Q: What does DFT (PBEsol) give for YPt$_{2}$Al [P6$_{3}$/mmc, no. 194] (remark: without LO-TO splitting)?
A: The highest zone-center phonon is 303 cm⁻¹.

Task: estimate the PET-OMat-S (machine-learned potential) result for Ti$_{2}$AgAl$_{3}$ [Cmmm, no. 65] (remark: without LO-TO splitting).
Answer: highest zone-center phonon 317 cm⁻¹

Q: What does PET-OMat-S+D3(BJ) (machine-learned potential) give for C$_{2}$Cl$_{4}$S$_{2}$ [P2$_{1}$/c, no. 14] (at a pressure of 1.5 GPa)?
A: The lowest optical phonon at the zone centre (negative if imaginary) is 27.43 cm⁻¹.

Task: estimate the vdW-DF-cx result for HfSnPtSe$_{3}$S$_{3}$ [P1, no. 1] (remark: doubtful: it includes the strain energy of another functional's geometry).
Answer: energy of mixing from HfSnPtS6 and HfSnPtSe6 in the P312 structure -3.518 meV/atom

Task: estimate the DFT (PBEsol) result for Pb$_{2}$Hg$_{2}$Se$_{3}$Te [R3m, no. 160] (remark: without LO-TO splitting).
Answer: highest zone-center phonon 167 cm⁻¹

Task: estimate the PET-MAD-S 1.6 (machine-learned potential) result for Ra2SeF2 [I4/mmm].
Answer: formation energy -3.25 eV per atom

Q: What does r2SCAN meta-GGA give for AlPS$_{2}$Se$_{2}$ [C2, no. 5]?
A: The lowest optical phonon at the zone centre (negative if imaginary) is 65.57 cm⁻¹, the mean electronic relative permittivity is 5.247 and the long-wavelength refractive index (mean over directions) is 2.291.

Q: What does TM give for YNbSe4 [I41/a]?
A: The volume is 25.9 Å³ per atom.

Q: What does DFT (PBEsol) give for Mo$_{2}$Ru$_{4}$AgAl [R-3m, no. 166]?
A: The lowest optical phonon at the zone centre (negative if imaginary) is 116.2 cm⁻¹.

Task: estimate the r2SCAN meta-GGA result for Ca$_{2}$MoO$_{5}$ [C2, no. 5] (at a pressure of 9 GPa).
Answer: volume 13.6 Å³ per atom

Q: What does r2SCAN meta-GGA give for Ti$_{2}$NbV$_{2}$Fe [C2/m, no. 12] (-4.5% biaxial strain parallel to (100))?
A: The density of states within about 0.2 eV of the Fermi level is 0.840 states/eV per atom, the energy relative to the unstrained cell is 54.63 meV/atom and the mean in-plane stress, positive in tension is -13.42 GPa.

Q: What does r2SCAN meta-GGA give for MgPbSn2Te4 [P2/m] (+3% biaxial strain in the (001) plane)?
A: The longest distance from Pb to its first shell of neighbours is 3.232 Å and the strain normal to the (001) plane is -2.888 %.

Q: What does DFT-LDA give for SrWO$_{4}$ [P2/c, no. 13]?
A: The energy relative to the I41/a structure is 22.82 meV/atom.

Q: What does DFT (PBEsol) give for TiVP [Pmmn, no. 59]?
A: The density of states within about 0.2 eV of the Fermi level is 0.639 states/eV per atom, the shear modulus (Hill average) is 82.47 GPa, the Young's modulus (Hill average) is 216.9 GPa, the Drude plasma energy (mean over directions) is 3.766 eV, the resistivity times mean free path, ρλ (mean over directions) is 12.01 10⁻¹⁶ Ω m² and the Poisson's ratio (Hill average) is 0.315.

Task: estimate the DFT (PBEsol) result for NaIrF$_{6}$ [R-3, no. 148] (uniaxial ε_[1-100] = +3%, ε$_{⊥}$ = 0) (remark: doubtful: it relaxed to a cell whose proportions differ from the given one's by over 8%).
Answer: density of states within about 0.2 eV of the Fermi level 0.963 states/eV per atom, spin polarisation near the Fermi level -100 %, largest spin moment on one atom 0.994 μB, energy relative to the unstrained cell 0.563 meV/atom and uniaxial stress, positive in tension 0.322 GPa

Task: estimate the OFR2 result for RhPSe [P213] (at 10 GPa).
Answer: volume 15.4 Å³ per atom

Task: estimate the M06-SX result for GaNbO$_{4}$ [I-4m2, no. 119] (same cell size and shape as AlNbO$_{4}$).
Answer: theoretical band gap 3.76 eV

Q: What does HSE06 hybrid DFT give for Cs$_{4}$Ca$_{2}$Te$_{3}$S [Cm, no. 8]?
A: The theoretical smallest direct gap is 3.260 eV.

Q: What does SOGGA give for Ba$_{2}$SrNiO$_{4}$ [C2/c, no. 15]?
A: The volume is 16.8 Å³ per atom.

Q: What does HISS give for AgCuAl$_{2}$S$_{4}$ [I-42m, no. 121]?
A: The bulk modulus is 79 GPa.

Task: estimate the DFT (PBEsol) result for NbAu [Cmme, no. 67].
Answer: bulk modulus 184 GPa

Task: estimate the DFT (PBEsol) result for Sr$_{2}$TaNO$_{3}$ [Cmcm, no. 63] (-3.6% biaxial strain parallel to (010)).
Answer: volume 13.9 Å³ per atom

Task: estimate the DFT (PBEsol) result for Pb$_{2}$HfTiSe$_{6}$ [P-1, no. 2].
Answer: formation energy -0.83 eV per atom

Q: What does r2SCAN meta-GGA give for TaTiW$_{2}$ [Fm-3m, no. 225]?
A: The density is 15.07 g/cm³, the mean distance to the nearest neighbour is 2.774 Å, the lattice constant a is 6.405 Å and the mean distance from the Ti site to its 8 nearest neighbours is 2.774 Å.